Sc2TiZn6 in P6/mmm, (10-10) surface, 12.8 Å film
functional: GGA-PBEsol
net magnetic moment μ: 0.00 Bohr magnetons per atom

CrPt5 in P-62m, hexagonal
functional: r²SCAN-L
net magnetic moment μ: 0.46 Bohr magnetons per atom

Ba2UCoO6 in Fm-3m, cubic
functional: OFR2
net magnetic moment μ: 0.10 Bohr magnetons per atom

(010) BaAgCrTe3 surface in P21/m, monoclinic, t_film = 8.5 Å
functional: GGA-PBEsol
net magnetic moment μ: 0.50 Bohr magnetons per atom

CoPt4Ni in P4/mmm, tetragonal
functional: HSE
net magnetic moment μ: 0.71 Bohr magnetons per atom

(110) TiFeCoGa surface in F-43m, cubic, t_film = 6.1 Å
functional: GGA-PBEsol
net magnetic moment μ: 0.25 Bohr magnetons per atom

Mo2VSe6 in Cm, monoclinic, atomically thin sheet, N = 2 layers
functional: BEEF-vdW
net magnetic moment μ: 0.09 Bohr magnetons per atom

FeAu4, thin (101)-oriented layer, ≈8-Å-thick layer, film plane {551} in the underlying cubic frame, outermost Au exchanged for Ag
functional: GGA-PBEsol
net magnetic moment μ: 0.61 Bohr magnetons per atom